DFT (PBE) gives lanthanum scandium indium oxide (La₂ScInO₆) [P2₁/c, No. 14] ([010]–[001] shear strain: +3.38%) (remark: doubtful) a directionally averaged hole effective mass (harmonic mean) of 1.605 m₀. DFT (PBE) predicts that Al₃AsSb₂ [P4̄m2, No. 115] ([001] axis strained uniaxially by +2.25%) has a directionally averaged hole effective mass (harmonic mean) of 0.161 m₀, an energy difference ΔE with respect to the unstrained lattice of 2.570 meV atom⁻¹ and a uniaxial tensile stress (negative in compression) of 1.359 GPa. DFT-LDA predicts that Cs₃La₃Si₂Cl₄ [Cc, No. 9] has a directionally averaged hole effective mass (harmonic mean) of 1.863 m₀. DFT (PBEsol) gives scandium aluminum nitride (Sc₅Al₃N₈) [P6̄m2, No. 187] a directionally averaged hole effective mass (harmonic mean) of 0.383 m₀. GLLB-SC predicts that Sc2InGaO6 [R3] (-2.25% biaxial strain in the (0001) plane) (remark: doubtful) has a directionally averaged hole effective mass (harmonic mean) of 4.102 m₀. DFT (PBE) gives hafnium zirconium titanium sulfide (Hf₂ZrTiS₈) [P2/m, No. 10] (ε_biax = -1% in the (001) plane) a directionally averaged hole effective mass (harmonic mean) of 0.561 m₀. DFT-LDA gives lithium scandium selenide (LiScSe₂) [Imma, No. 74] a directionally averaged hole effective mass (harmonic mean) of 0.341 m₀, a Hill-averaged shear modulus GH of 43.03 GPa, a Young's modulus (Voigt–Reuss–Hill average) of 106.1 GPa, a frequency of the highest optical mode at Γ in the computed cell of 285.1 cm^-1, a Poisson's ratio νH in the Hill approximation of 0.233 and a polycrystalline longitudinal sound velocity of 5.209 km s⁻¹. DFT (PBEsol) predicts that ScInAlGaO6 [R3] (-2.25% biaxial strain in the (0001) plane, other dimensions held) (remark: doubtful) has a directionally averaged hole effective mass (harmonic mean) of 2.449 m₀ and an average in-plane stress (tensile positive) of -12.51 GPa. DFT (PBE) gives BaCu2SnSe4 [Ama2] (-3% biaxial strain in the (001) plane, other dimensions held) (remark: doubtful) a directionally averaged hole effective mass (harmonic mean) of 1.209 m₀. DFT (PBE) gives a 2D sheet of AgBP₂S₆ (under an in-plane biaxial strain of -0.75%) a directionally averaged hole effective mass (harmonic mean) of 0.851 m₀, an energy difference ΔE with respect to the unstrained lattice of 0.765 meV atom⁻¹ and an average in-plane stress (tensile positive) of -0.490 N/m. r2SCAN meta-GGA gives h-BN [P63/mmc] (-3% biaxial strain in the (0001) plane) (remark: doubtful) a directionally averaged hole effective mass (harmonic mean) of 1.186 m₀. rev-vdW-DF2 gives SnGeSeTe [Pm, No. 6] a directionally averaged hole effective mass (harmonic mean) of 0.356 m₀.